Computed values

Y2Pd6B [R-3m], (0001) surface, 9.3 Å film by PBEsol -> γ$_{surf}$ 1.43 J/m²